{"formula": "trigonal ScNbS2Se2", "sg": "P3m1", "xc": "PBE+D3(BJ)", "heat of formation [eV atom⁻¹]": -1.1}
{"formula": "wurtzite GaP", "sg": "P63mc", "xc": "GGA-PBE", "lowest ω_opt(Γ) (< 0 if imaginary) [cm^-1]": 76.58}